- SrCa2PbO (P4/mmm): WC (remark: doubtful: the cell and its end members may not have kept one structure) enthalpy of mixing ΔH_mix from the Pm-3m end members Sr3PbO and Ca3PbO 20.58 meV atom⁻¹